Simulation summary

Task: estimate the rev-vdW-DF2 result for GeH3Cl (space group Cmc21).
Answer: mean atomic volume 16.1 A^3/atom

Task: estimate the the bands' velocities (r2SCAN, with PBEsol's spin-orbit correction) result for Sc₅Sb₄S (space group I4/mmm).
Answer: unscreened plasma frequency ωp from the r²SCAN functional 2.63 eV

Q: What does r2SCAN, from the elastic constants give for ScGa(BO3)2 (space group R-3)?
A: The compressional wave speed in the polycrystal is 8.89 km/s, the polycrystalline shear wave velocity vs is 4.91 km/s and the θD from the elastic constants Cij is 765 K.

Task: estimate the r2SCAN with independent particles and HSE06's gap result for In8SiO14 (space group Pmc21).
Answer: variation of the optical absorption onset with polarisation 0.26 eV, electronic contribution to the relative permittivity at the independent-particle level 3.54, theoretical maximum solar cell efficiency for a film 500 nm thick 6.7 % and absorption coefficient at 589 nm 0.00 per μm